Neutral antisite carbon on the copper sublattice in Cu$_2$PtC$_6$N$_8$H$_6$ [#164] (69-atom simulation cell, with respect to the elemental phases) was studied in rVV10 (remark: doubtful: the cell isn't fully relaxed), where its formation enthalpy equals 8.00 eV.

Neutral antisite sodium on the indium sublattice in Na$_2$BiInSe$_4$ [#10] (32-atom simulation cell, with respect to the elemental phases) was studied in r2SCAN+D3(BJ), where its formation enthalpy equals 1.04 eV.